Calculated properties

Calculations on the RhCl3 adsorbate on the RhAl(110) slab with mixed Al–Rh termination and a pre-existing adlayer of 4.9 C2H5 units per nm² (surface cell area 1.01 nm²) with r²SCAN+rVV10//rev-vdW-DF2 (remark: the same calculation in rev-vdW-DF2 missed its lab check on clean surfaces) yield an adsorption energy (negative if bound) of -3.57 eV. With r²SCAN+rVV10, we obtain for ZnMe2 adsorbed on bare monoclinic HfO2(-111) (molecular adsorption, coverage 0.76 nm⁻²) (remark: not checked against measurements) an adsorption energy (negative if bound) of -1.27 eV. With r²SCAN+rVV10//rev-vdW-DF2, we obtain for N2H4 on PF3-precovered Rh(111) (3.0 PF3/nm²) (surface cell area 1.01 nm²) (remark: the same calculation in rev-vdW-DF2 missed its lab check on clean surfaces; the slab's lower magnetic state isn't used) an adsorption energy (negative if bound) of -2.00 eV and a change in adsorption energy from the clean surface (positive if weaker) of -0.24 eV. With HSE06-D3//r²SCAN+rVV10, we obtain for CH4 on Ge(111) terminated by one H atom per surface Ge atom (molecular adsorption, coverage 0.80 nm⁻²) (remark: not checked against measurements) an adsorption energy (negative if bound) of -0.12 eV. With RPBE-D3//r²SCAN+rVV10, we obtain for pyridine adsorbed on bare tetragonal SrTiO3(001), TiO2-ended (molecular adsorption, coverage 0.83 nm⁻²) (remark: the real surface's reconstruction is left out) an adsorption energy (negative if bound) of -1.22 eV. With r²SCAN+rVV10//rev-vdW-DF2, we obtain for PF3 adsorbed on silicon-terminated IrSi(011) (lattice axes b < a < c) with a precoverage of 10.2 P per nm² (surface cell area 1.57 nm²) (remark: the same calculation in rev-vdW-DF2 missed its lab check on clean surfaces; the surface itself rearranges; the layer rearranges into a higher form than its reference, and a lower one may exist) an adsorption energy (negative if bound) of -0.80 eV and a change in adsorption energy from the clean surface (positive if weaker) of 0.89 eV. Calculations on HCN adsorbed on Al/Co-terminated CoAl(110) precovered with 14.3 Al per nm² (0.91 nm² cell) with r²SCAN+rVV10//rev-vdW-DF2 (remark: the same calculation in rev-vdW-DF2 missed its lab check on clean surfaces; the slab's lower magnetic state isn't used) yield an adsorption energy (negative if bound) of -1.66 eV and a change in adsorption energy from the clean surface (positive if weaker) of 1.00 eV. With r²SCAN+rVV10, we obtain for hydroxylated bixbyite In2O3(111) (3.4 bridging OH per nm²) with adsorbed SiH3(NiPr2) (molecular adsorption, coverage 0.56 nm⁻²) (remark: not checked against measurements; at best metastable, as a reacted form is lower in r2SCAN+rVV10; a bond of the surface opens) an adsorption energy (negative if bound) of -1.10 eV. Calculations on CH4 on CH3-precovered Ru(10-15) (7.4 CH3/nm²) (surface cell area 1.35 nm²) with rev-vdW-DF2 (remark: this method missed its lab check on clean surfaces) yield an adsorption energy (negative if bound) of -0.19 eV and a change in adsorption energy from the clean surface (positive if weaker) of 0.11 eV. With rev-vdW-DF2//r²SCAN+rVV10, we obtain for RuCp2 adsorbed on GaN(10-10), with one NH2 on each top Ga and one H on each top N (molecular adsorption, coverage 1.01 nm⁻²) (remark: not checked against measurements) an adsorption energy (negative if bound) of -0.48 eV. Calculations on CoCp2 adsorbed on hydroxylated bixbyite Y2O3(111), with 3.1 bridging OH per nm² (coverage 0.52 per nm², intact) with r²SCAN+rVV10 (remark: not checked against measurements) yield an adsorption energy (negative if bound) of -0.96 eV. With rev-vdW-DF2//r²SCAN+rVV10, we obtain for a trimethylgallium molecule adsorbed on the bare (110) surface of GaP (molecular adsorption, coverage 0.80 nm⁻²) (remark: the same calculation in r2SCAN+rVV10 missed its lab check; at best metastable, as a reacted form is lower in r2SCAN+rVV10) an adsorption energy (negative if bound) of -0.91 eV. Calculations on Ru(tmm)(CO)3 adsorbed on Al-terminated RuAl(100) precovered with 5.0 C2H5 per nm² (1.61 nm² cell, tmm: trimethylenemethane) with optB88-vdW//rev-vdW-DF2 (remark: the same calculation in rev-vdW-DF2 missed its lab check on clean surfaces) yield an adsorption energy (negative if bound) of -0.53 eV. Calculations on SiH(NMe2)3 adsorbed on hydroxylated rutile SnO2(110), with 4.7 terminal OH and 4.7 bridging OH per nm² (molecular adsorption, coverage 0.78 nm⁻²) with ωB97M-V//r²SCAN+rVV10 (remark: not checked against measurements; depends on the slab's thickness; at best metastable, as a reacted form is lower in r2SCAN+rVV10) yield an adsorption energy (negative if bound) of -0.80 eV. Calculations on RuF5 adsorbed on Ru/Si-terminated CsCl-type RuSi(110) precovered with 3.1 N(CH3)2 per nm² (surface cell area 0.97 nm²) with RPBE//rev-vdW-DF2 (remark: the same calculation in rev-vdW-DF2 missed its lab check on clean surfaces; an adsorbed state may be short-lived) yield an adsorption energy (negative if bound) of -2.60 eV. Calculations on IrCl(CO)3 adsorbed on Ir(111) precovered with 5.8 CH3 per nm² (1.03 nm² cell) with RPBE//rev-vdW-DF2 (remark: the same calculation in rev-vdW-DF2 missed its lab check on clean surfaces; an adsorbed state may be short-lived) yield an adsorption energy (negative if bound) of 0.29 eV.